Relaxed structures from a DFT study of interstitial He at the Lomer edge dislocation in C (Fd-3m)

They can include metastable forms and reference structures, such as a clean host or a free molecule. Learned potentials proposed many of the starting structures, and made any amorphous part.

The defect in the dipole's cell (C560He, charge -2), relaxed in r2SCAN:
561
Lattice="12.608 -12.6352 -1.2587 12.6073 12.6352 1.2585 0 0 10.0687" pbc="T T T"
C 12.609 -11.27 0
C 13.977 -10.383 -0.001
C 11.474 -10.328 0
C 12.907 -7.666 -0.001
C 15.444 -7.698 -0.004
C 7.975 -7.565 -0.001
C 10.435 -7.627 -0.001
C 11.684 -6.756 -0.001
C 14.187 -6.776 -0.002
C 16.75 -6.799 -0.005
C 6.722 -6.732 -0.001
C 9.222 -6.736 -0.001
C 5.48 -4.228 -0.001
C 7.96 -4.225 -0.001
C 10.393 -4.127 -0.001
C 12.857 -4.071 -0.002
C 15.396 -4.044 -0.005
C 17.986 -4.01 -0.022
C 20.623 -3.956 0.012
C 6.72 -3.427 -0.002
C 4.307 -3.305 -0.001
C 9.129 -3.296 -0.002
C 11.551 -3.187 -0.001
C 14.052 -3.153 -0.002
C 16.62 -3.106 -0.006
C 22.016 -3.068 0.008
C 19.252 -3.027 0.01
C 5.903 -0.841 -0.006
C 7.512 -0.825 -0.007
C 3.469 -0.57 0.014
C 0.98 -0.472 0
C 9.946 -0.534 -0.002
C 12.462 -0.47 -0.001
C 14.993 -0.428 0
C 23.68 -0.411 -0.003
C 17.594 -0.326 -0.004
C 21.123 -0.284 0.008
C 5.151 1.18 1.242
C 6.748 2.074 1.244
C 12.472 -12.157 1.26
C 14.065 -9.487 1.258
C 11.564 -9.436 1.259
C 12.868 -8.561 1.258
C 15.412 -8.608 1.257
C 10.402 -8.496 1.259
C 6.722 -5.896 1.258
C 9.22 -5.889 1.258
C 11.682 -5.873 1.258
C 14.185 -5.868 1.257
C 16.746 -5.87 1.257
C 19.323 -5.853 1.257
C 5.469 -5.063 1.258
C 7.973 -5.061 1.258
C 10.431 -4.998 1.258
C 12.902 -4.968 1.258
C 15.436 -4.956 1.257
C 18.016 -4.926 1.258
C 6.718 -2.616 1.255
C 4.373 -2.439 1.259
C 9.062 -2.428 1.256
C 11.46 -2.294 1.257
C 13.959 -2.256 1.258
C 16.522 -2.198 1.258
C 19.051 -2.222 1.258
C 22.148 -2.144 1.258
C 5.63 -1.67 1.254
C 7.802 -1.661 1.253
C 3.3 -1.447 1.262
C 10.126 -1.426 1.256
C 12.597 -1.361 1.258
C 15.117 -1.32 1.258
C 17.718 -1.263 1.258
C 23.565 -1.306 1.258
C 21.122 -1.093 1.258
He 19.362 -0.303 1.258
C 8.285 1.197 1.257
C 2.526 1.304 1.258
C 10.917 1.315 1.258
C 13.45 1.361 1.258
C 15.926 1.428 1.258
C 22.754 1.452 1.258
C 18.252 1.67 1.258
C 20.425 1.685 1.258
C 3.973 2.178 1.253
C 9.482 2.191 1.259
C 12.079 2.257 1.259
C 14.589 2.296 1.258
C 16.989 2.433 1.258
C 21.684 2.448 1.258
C 19.334 2.626 1.258
C 5.433 4.888 1.25
C 8.033 4.92 1.262
C 10.613 4.956 1.26
C 13.148 4.971 1.259
C 15.619 5.003 1.258
C 18.078 5.068 1.258
C 6.724 5.844 1.257
C 9.305 5.868 1.264
C 11.866 5.87 1.26
C 14.369 5.877 1.258
C 16.831 5.895 1.258
C 15.652 8.502 1.258
C 10.64 8.612 1.259
C 13.187 8.565 1.258
C 14.491 9.441 1.259
C 11.994 9.492 1.259
C 12.612 -11.269 2.518
C 13.981 -10.381 2.517
C 11.478 -10.325 2.522
C 12.908 -7.665 2.517
C 15.444 -7.696 2.517
C 7.976 -7.564 2.517
C 10.436 -7.627 2.517
C 11.685 -6.755 2.517
C 14.187 -6.775 2.517
C 16.748 -6.796 2.518
C 6.722 -6.732 2.517
C 9.222 -6.736 2.517
C 5.481 -4.227 2.517
C 7.96 -4.224 2.516
C 10.393 -4.127 2.516
C 12.858 -4.071 2.517
C 15.396 -4.045 2.52
C 17.985 -4.01 2.537
C 20.622 -3.956 2.504
C 6.72 -3.426 2.515
C 4.309 -3.303 2.517
C 9.13 -3.296 2.515
C 11.552 -3.188 2.516
C 14.052 -3.153 2.518
C 16.62 -3.106 2.522
C 22.016 -3.068 2.508
C 19.252 -3.027 2.506
C 5.917 -0.844 2.514
C 7.518 -0.839 2.515
C 3.489 -0.551 2.517
C 0.986 -0.471 2.518
C 9.948 -0.54 2.517
C 12.461 -0.472 2.517
C 14.993 -0.429 2.516
C 23.682 -0.41 2.519
C 17.594 -0.327 2.519
C 21.123 -0.284 2.508
C 4.994 0.313 2.512
C 8.448 0.319 2.516
C 2.39 0.423 2.517
C 11.054 0.429 2.517
C 13.588 0.473 2.517
C 16.105 0.538 2.517
C 22.588 0.576 2.533
C 18.532 0.848 2.534
C 20.159 0.865 2.533
C 6.731 2.995 2.511
C 4.042 3.082 2.514
C 9.41 3.095 2.517
C 11.992 3.153 2.517
C 14.497 3.191 2.516
C 16.921 3.302 2.517
C 21.746 3.312 2.518
C 19.332 3.435 2.517
C 5.414 3.962 2.513
C 8.043 3.978 2.516
C 10.645 4.04 2.517
C 13.19 4.073 2.517
C 15.656 4.132 2.516
C 18.091 4.231 2.517
C 20.572 4.235 2.517
C 16.83 6.743 2.517
C 9.3 6.795 2.518
C 11.863 6.778 2.517
C 14.367 6.761 2.517
C 15.617 7.633 2.517
C 8.009 7.739 2.517
C 10.607 7.699 2.518
C 13.144 7.67 2.517
C 14.585 10.332 2.521
C 12.103 10.391 2.517
C 13.456 11.273 2.518
C 12.466 -12.158 3.775
C 14.065 -9.487 3.776
C 11.564 -9.436 3.777
C 12.868 -8.561 3.777
C 15.412 -8.608 3.777
C 10.402 -8.496 3.777
C 6.722 -5.896 3.775
C 9.22 -5.888 3.775
C 11.682 -5.872 3.776
C 14.185 -5.868 3.777
C 16.744 -5.873 3.783
C 19.323 -5.852 3.776
C 5.469 -5.063 3.775
C 7.973 -5.06 3.775
C 10.431 -4.997 3.775
C 12.903 -4.968 3.776
C 15.436 -4.957 3.779
C 18.012 -4.93 3.782
C 6.72 -2.618 3.775
C 4.374 -2.437 3.775
C 9.064 -2.43 3.775
C 11.464 -2.295 3.775
C 13.972 -2.256 3.776
C 16.568 -2.193 3.777
C 22.08 -2.177 3.771
C 19.299 -2.081 3.758
C 5.633 -1.67 3.775
C 7.804 -1.666 3.775
C 3.31 -1.436 3.776
C 10.128 -1.428 3.775
C 12.602 -1.359 3.776
C 15.135 -1.313 3.776
C 23.529 -1.3 3.775
C 17.765 -1.198 3.775
C 20.907 -1.176 3.758
C 5.162 1.186 3.775
C 8.281 1.194 3.775
C 2.532 1.308 3.776
C 10.914 1.314 3.775
C 13.448 1.362 3.775
C 15.923 1.431 3.775
C 22.759 1.453 3.78
C 18.246 1.675 3.778
C 20.427 1.683 3.779
C 6.732 2.076 3.775
C 3.975 2.182 3.776
C 9.475 2.19 3.775
C 12.076 2.257 3.775
C 14.587 2.297 3.775
C 16.986 2.437 3.777
C 21.685 2.449 3.779
C 19.334 2.627 3.777
C 5.428 4.895 3.776
C 8.021 4.908 3.775
C 10.61 4.953 3.775
C 13.147 4.971 3.775
C 15.619 5.003 3.775
C 18.078 5.068 3.775
C 6.72 5.844 3.775
C 9.301 5.862 3.774
C 11.864 5.869 3.775
C 14.368 5.877 3.775
C 16.83 5.895 3.775
C 15.653 8.503 3.776
C 10.641 8.613 3.775
C 13.187 8.565 3.777
C 14.492 9.441 3.777
C 11.995 9.493 3.775
C 12.605 -11.272 5.033
C 13.975 -10.383 5.034
C 11.471 -10.331 5.033
C 12.908 -7.665 5.034
C 15.444 -7.699 5.038
C 7.975 -7.564 5.034
C 10.436 -7.626 5.034
C 11.685 -6.755 5.034
C 14.187 -6.776 5.035
C 16.749 -6.799 5.039
C 6.722 -6.731 5.034
C 9.222 -6.735 5.034
C 5.48 -4.227 5.034
C 7.96 -4.224 5.035
C 10.394 -4.126 5.034
C 12.861 -4.07 5.034
C 15.406 -4.04 5.035
C 18.006 -3.982 5.034
C 20.636 -3.965 5.029
C 6.72 -3.426 5.035
C 4.307 -3.303 5.034
C 9.13 -3.296 5.035
C 11.554 -3.187 5.034
C 14.059 -3.151 5.034
C 16.64 -3.096 5.035
C 22.009 -3.082 5.031
C 19.319 -2.997 5.028
C 5.916 -0.844 5.036
C 7.518 -0.839 5.035
C 3.486 -0.552 5.034
C 0.979 -0.473 5.034
C 9.948 -0.54 5.034
C 12.463 -0.471 5.034
C 14.997 -0.426 5.034
C 23.664 -0.42 5.033
C 17.605 -0.316 5.033
C 21.058 -0.309 5.029
C 4.993 0.313 5.039
C 8.448 0.319 5.035
C 2.387 0.423 5.034
C 11.055 0.429 5.034
C 13.588 0.474 5.034
C 16.103 0.544 5.034
C 22.567 0.557 5.034
C 18.533 0.845 5.034
C 20.137 0.851 5.033
C 6.731 2.995 5.039
C 4.042 3.082 5.037
C 9.41 3.095 5.033
C 11.992 3.153 5.033
C 14.496 3.192 5.033
C 16.919 3.304 5.034
C 21.746 3.312 5.035
C 19.332 3.436 5.034
C 5.414 3.962 5.038
C 8.043 3.978 5.034
C 10.645 4.04 5.033
C 13.189 4.074 5.033
C 15.655 4.133 5.034
C 18.09 4.232 5.034
C 20.572 4.236 5.035
C 16.83 6.743 5.034
C 9.3 6.795 5.03
C 11.863 6.777 5.033
C 14.367 6.76 5.034
C 15.617 7.633 5.034
C 8.01 7.741 5.027
C 10.607 7.698 5.031
C 13.143 7.668 5.033
C 14.582 10.335 5.034
C 12.077 10.386 5.034
C 13.447 11.276 5.034
C 12.459 -12.161 6.291
C 14.058 -9.49 6.292
C 11.561 -9.437 6.29
C 12.865 -8.562 6.29
C 15.41 -8.614 6.293
C 10.4 -8.496 6.29
C 6.721 -5.896 6.292
C 9.221 -5.888 6.292
C 11.683 -5.872 6.292
C 14.187 -5.867 6.293
C 16.749 -5.866 6.293
C 19.33 -5.849 6.293
C 5.469 -5.063 6.292
C 7.973 -5.061 6.293
C 10.432 -4.997 6.293
C 12.905 -4.967 6.293
C 15.441 -4.954 6.293
C 18.029 -4.911 6.292
C 6.718 -2.616 6.295
C 4.369 -2.439 6.292
C 9.063 -2.427 6.295
C 11.464 -2.293 6.293
C 13.975 -2.255 6.292
C 16.577 -2.189 6.292
C 22.076 -2.18 6.292
C 19.318 -2.077 6.292
C 5.628 -1.669 6.296
C 7.802 -1.661 6.297
C 3.294 -1.447 6.288
C 10.128 -1.426 6.294
C 12.603 -1.358 6.292
C 15.137 -1.311 6.292
C 23.519 -1.305 6.292
C 17.772 -1.193 6.292
C 20.889 -1.183 6.292
C 5.15 1.18 6.309
C 8.285 1.198 6.293
C 2.524 1.303 6.293
C 10.917 1.315 6.292
C 13.449 1.362 6.292
C 15.923 1.433 6.292
C 22.743 1.441 6.292
C 18.247 1.672 6.292
C 20.419 1.676 6.292
C 6.749 2.075 6.306
C 3.972 2.178 6.297
C 9.482 2.192 6.292
C 12.079 2.258 6.292
C 14.587 2.299 6.292
C 16.986 2.437 6.292
C 21.679 2.443 6.292
C 19.332 2.625 6.292
C 5.433 4.888 6.3
C 8.034 4.92 6.288
C 10.613 4.956 6.29
C 13.148 4.971 6.292
C 15.619 5.004 6.292
C 18.077 5.069 6.292
C 6.726 5.846 6.293
C 9.305 5.868 6.286
C 11.865 5.869 6.291
C 14.368 5.878 6.292
C 16.83 5.896 6.292
C 15.651 8.503 6.292
C 10.639 8.608 6.291
C 13.183 8.564 6.291
C 14.488 9.441 6.291
C 11.986 9.489 6.291
C 12.599 -11.27 7.549
C 13.955 -10.388 7.55
C 11.469 -10.327 7.545
C 12.907 -7.667 7.55
C 15.443 -7.7 7.549
C 14.187 -6.777 7.55
C 16.749 -6.799 7.548
C 15.406 -4.04 7.55
C 16.64 -3.096 7.55
C 3.466 -0.571 7.535
C 0.973 -0.475 7.549
C 2.372 0.414 7.548
C 22.564 0.556 7.55
C 9.428 3.101 7.548
C 21.745 3.312 7.549
C 19.331 3.436 7.55
C 8.06 3.994 7.537
C 10.653 4.043 7.548
C 20.571 4.235 7.55
C 14.575 10.33 7.546
C 13.44 11.273 7.55
C 7.975 -7.565 7.55
C 10.435 -7.627 7.55
C 11.684 -6.756 7.55
C 6.722 -6.732 7.551
C 9.222 -6.736 7.55
C 5.48 -4.228 7.551
C 7.96 -4.224 7.551
C 10.394 -4.126 7.551
C 12.861 -4.07 7.55
C 18.007 -3.982 7.551
C 20.636 -3.965 7.555
C 6.719 -3.426 7.552
C 4.306 -3.304 7.551
C 9.13 -3.295 7.552
C 11.554 -3.187 7.551
C 14.059 -3.151 7.55
C 22.009 -3.082 7.554
C 19.319 -2.997 7.557
C 5.902 -0.841 7.556
C 7.512 -0.825 7.557
C 9.947 -0.534 7.552
C 12.464 -0.47 7.55
C 14.998 -0.426 7.551
C 23.662 -0.42 7.55
C 17.605 -0.316 7.551
C 21.057 -0.309 7.555
C 4.941 0.292 7.564
C 8.454 0.33 7.555
C 11.059 0.431 7.551
C 13.59 0.475 7.55
C 16.104 0.544 7.55
C 18.533 0.845 7.55
C 20.136 0.851 7.551
C 6.794 2.998 7.565
C 4.037 3.068 7.559
C 11.998 3.155 7.55
C 14.499 3.192 7.551
C 16.919 3.304 7.55
C 5.427 3.947 7.565
C 13.193 4.074 7.55
C 15.657 4.133 7.55
C 18.09 4.232 7.55
C 16.829 6.743 7.551
C 9.301 6.792 7.55
C 11.863 6.776 7.55
C 14.366 6.76 7.55
C 15.616 7.633 7.55
C 8.014 7.737 7.551
C 10.606 7.696 7.55
C 13.143 7.669 7.55
C 12.07 10.384 7.55
C 12.466 -12.159 8.808
C 14.059 -9.49 8.808
C 11.561 -9.437 8.808
C 12.865 -8.562 8.809
C 15.411 -8.612 8.807
C 10.4 -8.496 8.809
C 6.722 -5.897 8.809
C 9.22 -5.889 8.809
C 11.682 -5.873 8.809
C 14.184 -5.869 8.807
C 16.744 -5.873 8.801
C 19.325 -5.852 8.809
C 5.469 -5.064 8.809
C 7.973 -5.061 8.809
C 10.431 -4.998 8.809
C 12.903 -4.968 8.808
C 15.436 -4.957 8.806
C 18.013 -4.93 8.802
C 6.718 -2.617 8.809
C 4.369 -2.44 8.809
C 9.062 -2.426 8.809
C 11.463 -2.293 8.809
C 13.972 -2.255 8.809
C 16.568 -2.193 8.808
C 22.079 -2.177 8.814
C 19.299 -2.081 8.826
C 5.628 -1.673 8.809
C 7.8 -1.659 8.809
C 3.298 -1.446 8.809
C 10.127 -1.425 8.809
C 12.602 -1.358 8.809
C 15.135 -1.313 8.808
C 23.526 -1.301 8.81
C 17.765 -1.198 8.809
C 20.906 -1.176 8.826
C 4.961 1.088 8.809
C 8.314 1.244 8.809
C 2.495 1.307 8.809
C 10.931 1.321 8.809
C 13.453 1.364 8.809
C 15.925 1.432 8.81
C 22.754 1.453 8.804
C 18.246 1.675 8.806
C 20.426 1.684 8.805
C 3.92 2.144 8.809
C 6.978 2.14 8.809
C 9.52 2.193 8.809
C 12.09 2.258 8.809
C 14.591 2.298 8.81
C 16.987 2.437 8.808
C 21.683 2.449 8.805
C 19.333 2.627 8.807
C 5.433 4.889 8.809
C 8.031 4.915 8.809
C 10.614 4.955 8.81
C 13.148 4.971 8.81
C 15.619 5.003 8.809
C 18.078 5.068 8.809
C 6.727 5.845 8.809
C 9.304 5.865 8.81
C 11.866 5.869 8.81
C 14.369 5.877 8.809
C 16.83 5.895 8.809
C 15.65 8.502 8.809
C 10.639 8.608 8.81
C 13.184 8.565 8.809
C 14.488 9.441 8.808
C 11.986 9.489 8.81
C 4.942 0.292 10.055
C 8.454 0.33 10.064
C 2.375 0.415 10.07
C 11.058 0.431 10.067
C 13.59 0.473 10.068
C 16.105 0.538 10.068
C 22.585 0.575 10.052
C 18.532 0.848 10.051
C 20.159 0.865 10.052
C 6.794 2.999 10.053
C 4.037 3.068 10.06
C 9.428 3.101 10.071
C 11.999 3.154 10.069
C 14.5 3.191 10.069
C 16.921 3.302 10.068
C 21.745 3.312 10.067
C 19.332 3.435 10.067
C 5.427 3.947 10.054
C 8.06 3.994 10.082
C 10.653 4.043 10.071
C 13.193 4.074 10.069
C 15.658 4.132 10.068
C 18.091 4.232 10.068
C 20.571 4.235 10.067
C 16.829 6.743 10.068
C 9.3 6.794 10.071
C 11.863 6.777 10.069
C 14.367 6.76 10.068
C 15.616 7.632 10.068
C 8.01 7.741 10.075
C 10.607 7.698 10.07
C 13.144 7.669 10.068
C 14.578 10.332 10.068
C 12.075 10.385 10.068
C 13.443 11.274 10.068
